{"compound": "PuNiAl", "space_group": "P-62m, hexagonal", "method": "DFT (r2SCAN)", "largest atomic magnetic moment [μB]": 4.67, "magnetization [T]": 0.00, "Fermi-level spin polarization magnitude [%]": 0.0, "energy of the lowest non-ferromagnetic order relative to the ferromagnetic state [meV per magnetic atom]": -81}
{"compound": "NaLi2BiS3", "space_group": "P3m1, trigonal", "method": "r²SCAN+rVV10", "ΔEf [eV/atom]": -1.08}
{"compound": "Rb2PbBi2", "space_group": "Ibam, orthorhombic", "system": "spin-paired calculation", "method": "DFT (r2SCAN)", "ΔEf [eV/atom]": -0.33}
{"compound": "KGd5S6", "space_group": "C2/m, monoclinic", "method": "DFT (r2SCAN)", "bulk modulus B [GPa]": 80}
{"compound": "AgNdSe2", "space_group": "P-421m", "method": "r²SCAN+rVV10", "remark": "4f levels left out", "theoretical band gap Eg [eV]": 1.30}
{"compound": "K2TcO3", "space_group": "C2/m, monoclinic", "method": "DFT (r2SCAN)", "largest atomic magnetic moment [μB]": 1.68, "magnetization [T]": 0.00, "energy of the lowest non-ferromagnetic order relative to the ferromagnetic state [meV per magnetic atom]": -122.4}
{"compound": "(H3O)MgF3·6H2O", "space_group": "R3", "method": "r²SCAN+D3", "ΔEf [eV/atom]": -1.42}
{"compound": "MgPH2Br", "space_group": "I2_12_12_1, orthorhombic", "method": "G0W0 with the Bethe-Salpeter equation (from r²SCAN)", "theoretical optical gap E_opt from G_0W_0 plus the Bethe-Salpeter equation [eV]": 4.65, "lowest direct excitonic transition energy from G₀W₀ and the Bethe–Salpeter equation [eV]": 4.68, "theoretical exciton binding energy included in the optical gap [eV]": 1.26}
{"compound": "ScNi2Al", "space_group": "Fm-3m, cubic", "method": "DFT (PBE)", "volume per atom [Å³/atom]": 13.9}
{"compound": "Sc2MnCo3", "space_group": "R-3m, rhombohedral", "method": "DFT (r2SCAN)", "volume per atom [Å³/atom]": 14.4}
{"compound": "CsRh3S4", "space_group": "P6/mmm, hexagonal", "method": "r²SCAN+rVV10", "ΔEf [eV/atom]": -0.61}
{"compound": "NaMnFeOsO6", "space_group": "R3, rhombohedral", "method": "DFT (r2SCAN)", "total magnetic moment per atom [μB per atom]": 0.60}